Computed values

Within r²SCAN, Hf2CuBi (P21/m) is found to have an average interband dielectric loss factor ε″ over the 800–2500 nm band of 23. MnNi6Al (P4/mmm) was studied in r²SCAN, where its average interband dielectric loss factor ε″ over the 800–2500 nm band equals 33. Within r²SCAN, Rh4Zn3Ge (R-3m) is found to have an average interband dielectric loss factor ε″ over the 800–2500 nm band of 17. Within r²SCAN, ZrNiP2 (Pnma) is found to have an average interband dielectric loss factor ε″ over the 800–2500 nm band of 31.